DFT results

Formula & Space group & Case & Functional & Result \\
\hline
GaLa₃O₆ & No. 36 & at 12 GPa & DFT-PBEsol & static dielectric constant 14.4 \\
AlMg₂LiTe₄ & No. 121 & at 1.5 GPa & MVS & theoretical band gap 3.28 eV \\